Calculated properties

1. β-trisilicon tetranitride in P6_3/m, #176, Si_i, charge +3, spin 1/2, about Cs symmetry, nucleus: N with 4 Si at 1.77 to 1.93 Å, 1.93 Å from the atom with the most spin, mean of 2 alike: DD-PBE0 on HSE06 geometries isotropic ¹⁴N hfcc 3.30 MHz, ¹⁴N anisotropic hyperfine constant b (A∥ = a + 2b) 1.35 MHz, ¹⁴N nuclear quadrupole coupling constant 0.74 MHz, spin density integrated over the atom's Voronoi cell 0.024 electrons